| Compound | Case | Functional | Remark | Electric quadrupole coupling constant C_Q of the O-17 nucleus [MHz] | Asymmetry ηQ of the quadrupole coupling tensor |
|---|---|---|---|---|---|
| amorphous InGaZnO4 of low density (4.75 g/cm³) | O atom (bonded to 3 In and 1 Ga; 3.97 Å from the defect) at an O vacancy (charge 0; the missing O was bonded to 3 In and 1 Ga; nearest metals In at 2.0 Å, Ga at 2.0 Å, In at 2.2 Å, In at 2.5 Å and Zn at 3.5 Å) | r2SCAN meta-GGA | such values missed their lab check; a learned potential made the glass | 1.88 | 0.22 |